First-principles data

## interstitial O near the interface of amorphous HfO2 on amorphous In2O3, 2.3 Å into the amorphous In2O3 from interface 2, bonded to 1 In + 1 O at charge +2, bonded to 3 In at charge -2
HISS results
remark: one site in one model; the defect moves or rebonds away from this site; not converged with the cell's size; its depth differs with its charge; the same calculation in HSE06 missed its lab check
effective correlation energy U (negative for negative-U behavior), charge state 0: 0.96 eV
effective correlation energy U (negative for negative-U behavior), charge state -1: -0.74 eV

## V_Si near the interface of HfO2/SiO2 on Si(110), 2.8 Å into the Si from interface 1, the upper (110) face of Si against SiO2, at a site bonded to 4 Si
r2SCAN results
remark: one site in one model; includes a wider rearrangement of the stack; not converged with the cell's size; the same calculation in HSE06 missed its lab check
effective correlation energy U (negative for negative-U behavior), charge state +1: -0.37 eV